{"formula": "4H-SiC", "sg": "P63mc", "case": "Sc on Si's site, 4H polytype, quasi-cubic (k) Si site, charge -1, no free-carrier scattering, 1e20 defects/cm³", "xc": "PBEsol (partly with r²SCAN force constants) + T-matrix and Boltzmann transport", "remark": "the same calculation in r2SCAN missed its lab check on dopants that give free carriers; the defect's scattering is probably a little low; from a small supercell, whose images affect the defect strongly", "average rate of phonon scattering by defects at 2 THz from bond-stiffness changes alone [ns⁻¹]": 0.30, "average rate of phonon scattering by defects at 3 THz from bond-stiffness changes alone [ns⁻¹]": 1.7, "average rate of phonon scattering by defects at 4 THz from bond-stiffness changes alone [ns⁻¹]": 7.4, "average rate of phonon scattering by defects at 6 THz from bond-stiffness changes alone [ns⁻¹]": 170, "average rate of phonon scattering by defects at 8 THz from bond-stiffness changes alone [ns⁻¹]": 100, "average rate of phonon scattering by defects at 12 THz from bond-stiffness changes alone [ns⁻¹]": 40}
{"formula": "C", "sg": "Fd-3m", "case": "interstitial F, charge +1, no free-carrier scattering, 1e20 defects/cm³", "xc": "r²SCAN + T-matrix and Boltzmann transport", "remark": "this method missed its lab check on dopants that give free carriers; rough, as an atom is too loosely held to be harmonic", "average rate of phonon scattering by defects at 4 THz from bond-stiffness changes alone [ns⁻¹]": 1.1, "average rate of phonon scattering by defects at 6 THz from bond-stiffness changes alone [ns⁻¹]": 240, "average rate of phonon scattering by defects at 8 THz from bond-stiffness changes alone [ns⁻¹]": 11, "average rate of phonon scattering by defects at 12 THz from bond-stiffness changes alone [ns⁻¹]": 20, "average rate of phonon scattering by defects at 16 THz from bond-stiffness changes alone [ns⁻¹]": 76, "average rate of phonon scattering by defects at 24 THz from bond-stiffness changes alone [ns⁻¹]": 93}
{"formula": "ZnInGaO4", "sg": "R3m", "case": "V on Ga's site, ordered model, charge +2, no free-carrier scattering, 1e20 defects/cm³", "xc": "PBEsol (partly with r²SCAN force constants) + T-matrix and Boltzmann transport", "remark": "the same calculation in r2SCAN missed its lab check on dopants that give free carriers; the defect's scattering is probably a little low; the real, disordered material conducts heat much less well", "average rate of phonon scattering by defects at 0.5 THz from bond-stiffness changes alone [ns⁻¹]": 0.013, "average rate of phonon scattering by defects at 1 THz from bond-stiffness changes alone [ns⁻¹]": 0.17, "average rate of phonon scattering by defects at 1.5 THz from bond-stiffness changes alone [ns⁻¹]": 0.76, "average rate of phonon scattering by defects at 2 THz from bond-stiffness changes alone [ns⁻¹]": 2.9, "average rate of phonon scattering by defects at 3 THz from bond-stiffness changes alone [ns⁻¹]": 27, "average rate of phonon scattering by defects at 4 THz from bond-stiffness changes alone [ns⁻¹]": 53}
{"formula": "monoclinic gallium oxide", "case": "Cr_Ga, 1×10²⁰ cm⁻³ neutral defects on octahedrally coordinated Ga sites, 3 unpaired spins each", "xc": "HSE06 (partly with r²SCAN force constants) + T-matrix and Boltzmann transport", "remark": "the same calculation in r2SCAN missed its lab check; leaves out scattering by the defect's spin or reorientation; the longest shear waves are probably too slow", "average rate of phonon scattering by defects at 1 THz from bond-stiffness changes alone [ns⁻¹]": 0.039}
{"formula": "cubic gallium arsenide", "case": "Sn_As, [defect] = 1×10²⁰ cm⁻³, q = -1, ignoring scattering from mobile carriers", "xc": "r²SCAN + T-matrix and Boltzmann transport", "remark": "this method missed its lab check on dopants that give free carriers; the defect's scattering is probably a little low", "average rate of phonon scattering by defects at 0.5 THz from bond-stiffness changes alone [ns⁻¹]": 0.0072, "average rate of phonon scattering by defects at 1 THz from bond-stiffness changes alone [ns⁻¹]": 0.15, "average rate of phonon scattering by defects at 1.5 THz from bond-stiffness changes alone [ns⁻¹]": 1.4, "average rate of phonon scattering by defects at 2 THz from bond-stiffness changes alone [ns⁻¹]": 27, "average rate of phonon scattering by defects at 3 THz from bond-stiffness changes alone [ns⁻¹]": 25, "average rate of phonon scattering by defects at 4 THz from bond-stiffness changes alone [ns⁻¹]": 0.87}